RPBE gives diffusion of the pair of substitutional P and a vacancy on Ni sites along the Σ5 (210)[001] symmetric tilt grain boundary in CsCl-type NiAl (remark: not checked against measurements; the defect's lowest form includes an antisite, and might come apart; a path might leave an antisite behind; a lower path may exist) a migration barrier (along [001]) of 0.95 eV, a migration barrier (along [1-20]) of 2.04 eV, a migration barrier in the easiest direction minus the bulk's of -0.87 eV and a migration barrier in the easiest direction minus the bulk's, plus the segregation energy of -2.31 eV. DFT-r2SCAN gives diffusion of the pair of substitutional Si and a vacancy on Al sites along the Σ11 (113)[1-10] symmetric tilt grain boundary in L12 Al3Sc (remark: not checked against measurements; a lower path may exist) a migration barrier (along [1-10]) of 1.07 eV, a migration barrier (along [33-2]) of 1.28 eV, a migration barrier in the easiest direction minus the bulk's of -0.10 eV and a migration barrier in the easiest direction minus the bulk's, plus the segregation energy of -0.27 eV. PBEsol on r2SCAN geometries predicts that Fe migration by the vacancy mechanism in VN (P-6m2) (on N's site, paired with a vacancy of N) (remark: not checked against measurements; an upper bound; activation energies built on it missed their lab check) has a migration barrier (within the (001) plane) of 3.39 eV, a upper bound on the migration barrier (in all three dimensions) of 4.56 eV and a top of the highest hop in which the guest moves (above the lowest guest-vacancy pair) of 2.98 eV. RPBE on r2SCAN geometries gives sodium diffusing by the vacancy mechanism in orthorhombic Mo₂C (Pbcn, orthorhombic) (replacing molybdenum, paired with a molybdenum vacancy, with a < c < b) (remark: not checked against measurements; activation energies built on it missed their lab check) a migration barrier (along [20-1]) of 3.41 eV, a upper bound on the migration barrier (in all three dimensions) of 3.41 eV and a top of the highest hop in which the guest moves (above the lowest guest-vacancy pair) of 3.27 eV. RPBE on r2SCAN geometries gives Nb migration by the vacancy mechanism in Ti2CN (I41/amd) (an ordered alloy, on Ti's site, paired with a vacancy of Ti) (remark: not checked against measurements; activation energies built on it missed their lab check) a migration barrier (along [100]) of 4.49 eV, a upper bound on the migration barrier (in all three dimensions) of 5.06 eV and a top of the highest hop in which the guest moves (above the lowest guest-vacancy pair) of 4.49 eV. PBEsol on r2SCAN geometries gives Cu migration by the vacancy mechanism in NbAl3 (I4/mmm) (on Al's site, paired with a vacancy of Al) (remark: not checked against measurements; activation energies built on it missed their lab check) a migration barrier (within the (001) plane) of 1.51 eV, a upper bound on the migration barrier (in all three dimensions) of 1.51 eV and a top of the highest hop in which the guest moves (above the lowest guest-vacancy pair) of 1.51 eV. RPBE on r2SCAN geometries predicts that lithium diffusing by the vacancy mechanism in cubic Al (Fm3̄m, cubic) (Al-site substitutional–vacancy pair, vacancy also on the Al site) (remark: not checked against measurements) has a migration barrier (in all three dimensions) of 0.65 eV, a top of the highest hop in which the guest moves (above the lowest guest-vacancy pair) of 0.52 eV and a solute-vacancy binding energy (positive if they attract) of -0.04 eV. PBEsol on r2SCAN geometries gives indium diffusing by the vacancy mechanism in tetragonal Ru₂Al₃ (I4/mmm, tetragonal) (Al-site substitutional–vacancy pair, vacancy also on the Al site) (remark: not checked against measurements; an upper bound; activation energies built on it missed their lab check) a migration barrier (within the (001) plane) of 1.29 eV, a upper bound on the migration barrier (in all three dimensions) of 3.78 eV and a top of the highest hop in which the guest moves (above the lowest guest-vacancy pair) of 0.57 eV. RPBE gives diffusion of the pair of substitutional Mg and a vacancy on Si sites in bulk tetragonal MoSi2 (remark: the same calculation in r2SCAN missed its lab check) a migration barrier of 0.78 eV. optB86b-vdW on r2SCAN geometries predicts that yttrium diffusing by the vacancy mechanism in cubic AuAl₂ (Fm3̄m, cubic) (Al-site substitutional–vacancy pair, vacancy also on the Al site) (remark: not checked against measurements; activation energies built on it missed their lab check) has a migration barrier (in all three dimensions) of 1.04 eV and a top of the highest hop in which the guest moves (above the lowest guest-vacancy pair) of 0.03 eV. optB86b-vdW on r2SCAN geometries predicts that antimony diffusing by the vacancy mechanism in cubic ZrN (Fm3̄m, cubic) (N-site substitutional–vacancy pair, vacancy also on the N site) (remark: not checked against measurements; activation energies built on it missed their lab check) has a migration barrier (in all three dimensions) of 3.18 eV and a top of the highest hop in which the guest moves (above the lowest guest-vacancy pair) of 2.72 eV. RPBE on r2SCAN geometries gives interstitial tantalum diffusion in hexagonal ZrB₂ (P6/mmm, hexagonal) (remark: not checked against measurements) a migration barrier (within the (001) plane) of 1.64 eV and a upper bound on the migration barrier (in all three dimensions) of 2.30 eV. DFT-PBEsol predicts that diffusion of the pair of substitutional Ru and a vacancy on Rh sites in bulk CsCl-type RhAl (remark: not checked against measurements) has a migration barrier of 4.12 eV. PBEsol on r2SCAN geometries gives chromium diffusing by the vacancy mechanism in hexagonal TaB₂ (P6/mmm, hexagonal) (Ta-site substitutional–vacancy pair, vacancy also on the Ta site) (remark: not checked against measurements; activation energies built on it missed their lab check) a migration barrier (within the (001) plane) of 5.41 eV, a upper bound on the migration barrier (in all three dimensions) of 8.30 eV and a top of the highest hop in which the guest moves (above the lowest guest-vacancy pair) of 3.01 eV. DFT-r2SCAN gives gold-vacancy-assisted migration of gold-site tantalum in fcc Au (path: the lowest for long-range travel) a migration barrier of 1.70 eV. DFT-r2SCAN gives interstitial silver diffusion in sinoite (Si₂N₂O) (path: the lowest for long-range travel along one line, charge 0) (remark: not checked against measurements) a migration barrier of 0.47 eV and a migration volume (positive if pressure raises the barrier) of 1.1 Å³.